Computed values

Task: estimate the DFT-PBEsol result for MoRh2Zn in P4/mmm.
Answer: cell volume per atom 14 Å^3/atom

Task: estimate the MACE-MPA-0 (machine-learned potential) result for AlRh₂Ta in I4/mmm, no. 139.
Answer: Hill shear modulus 72.84 GPa, aggregate Young's modulus Y (VRH) 198.5 GPa, C11 290.1 GPa, C12 222.8 GPa, C13 201.9 GPa and C33 333.4 GPa